| Formula | Case | Functional | Remark | Result |
|---|---|---|---|---|
| second intermediate in the aqueous cleavage of the Si-Si bond of SiF2-Si on an edge of a ten-atom cage cut from silicon and capped with H, as on a (100) face (a cluster model of silicon) by water (helped by NH3) | 3 further explicit waters, etchant at 1 mol/L, associative path; at this point: adduct | B3LYP-D4/C-PCM | - | Si-Si bond distance (bond to the leaving group) 2.365 angstrom; new Si–O bond length 1.699 angstrom; angle of the new bond relative to the bond to the leaving group 125 degrees |
| the first intermediate in the aqueous oxidation of the Si-Si bond of SiHF-Si on an edge of a ten-atom cage cut from silicon and capped with H, as on a (100) face (a cluster model of silicon) by H2O2 with F⁻ | 3 further explicit waters, etchant at 1 mol/L, its parts already together, multistep oxidation; at this point: adduct | B3LYP-D4/C-PCM | - | Si-Si bond distance (bond to the leaving group) 2.349 angstrom; new Si–O bond length 2.384 angstrom; angle of the new bond relative to the bond to the leaving group 84 degrees |
| the intermediate in the aqueous oxidation of the Si-Si bond of Si(SiH3)F2-SiH3 (a cluster model of silicon) by HO2⁻ | 2 further explicit waters, etchant at 1 mol/L, multistep oxidation; at this point: adduct | B3LYP-D4/C-PCM | - | Si-Si bond distance (bond to the leaving group) 2.359 angstrom; new Si–O bond length 1.808 angstrom; angle of the new bond relative to the bond to the leaving group 94 degrees |
| the first transition state in the aqueous oxidation of the Si-Si bond of SiH2-Si on an edge of a ten-atom cage cut from silicon and capped with H, as on a (100) face (a cluster model of silicon) by H2O2 with NH3 | 3 further explicit waters, etchant at 1 mol/L, its parts already together, multistep oxidation; at this point: Si-O forms | B3LYP-D4/C-PCM | - | Si-Si bond distance (bond to the leaving group) 2.402 angstrom; abs(ν_imag) 103 1/cm; d(Si–O) of the forming bond 2.352 angstrom; attack angle relative to the bond to the leaving group 175 degrees |
| third transition state in the aqueous cleavage of the Si-Si bond of SiF3-Si(OH)3 (a cluster model of silicon) by F⁻ | 3 further explicit waters, etchant at 1 mol/L, associative path; at this point: Si-Si breaks | B3LYP-D4/C-PCM | - | Si-Si bond distance (bond to the leaving group) 3.293 angstrom; abs(ν_imag) 72 1/cm |
| TS1 along the solution-phase (water) Si-Si bond-cleavage path of SiH₂(OH)-SiH₃, a Si cluster model, by the NH₂O⁻ ion | 3 further explicit waters, etchant at 1 mol/L, associative path; at this point: Si-O forms | B3LYP-D4/C-PCM | - | Si-Si bond distance (bond to the leaving group) 2.343 angstrom; abs(ν_imag) 89 1/cm; d(Si–O) of the forming bond 2.308 angstrom; attack angle relative to the bond to the leaving group 78 degrees |
| third intermediate in the aqueous cleavage of the Si-Si bond of Si(SiH3)F2-SiH3 (a cluster model of silicon) by F⁻ | 6 further explicit waters, etchant at 1 mol/L, associative path; at this point: with the bond broken and a new group on the center | B3LYP-D4/C-PCM | - | Si-Si bond distance (bond to the leaving group) 5.282 angstrom; new Si–O bond length 1.679 angstrom; angle of the new bond relative to the bond to the leaving group 68 degrees |
| second transition state in the aqueous cleavage of the Si-Si bond of Si(OH)3-SiH2BH3⁻ (a cluster model of boron-doped silicon) by HF2⁻ | 3 further explicit waters, etchant at 1 mol/L, associative path; at this point: Si-Si breaks and H transfer | B3LYP-D4/C-PCM | continuum solvation is poor at so high a charge | Si-Si bond distance (bond to the leaving group) 3.289 angstrom; abs(ν_imag) 137 1/cm |
| the intermediate in the aqueous cleavage of the Si-Si bond of Si(SiH3)(OH)2-SiH3 (a cluster model of silicon) by water | 4 further explicit waters, in pure water, direct path with no adduct; at this point: with the bond broken and a new group on the center | B3LYP-D4/C-PCM | - | Si-Si bond distance (bond to the leaving group) 4.277 angstrom |